Simulation summary

| Crystal | System | Method | Remark | Initial-state part of the N 1s shift (relative to the substrate's own line) [eV] |
|---|---|---|---|---|
| TiN(111), with a full layer of O in the places of the next N, and H on one O in three | N atom (in C6H20N3Sn, which has no bond to the surface; bonded to H, 2 C and Sn; donating an H bond to O; one of 2 alike) of reacted Sn(NMe2)4 (split into C6H20N3Sn (with H2 from the slab, with no bond to the surface) and C2H7N (with H from the slab, with no bond to the surface)), coverage 1.08 per nm² | r2SCAN ΔSCF on r2SCAN+rVV10 geometries | its lab check passed, but had no case like this; an idealized termination; other products may be lower | 0.92 |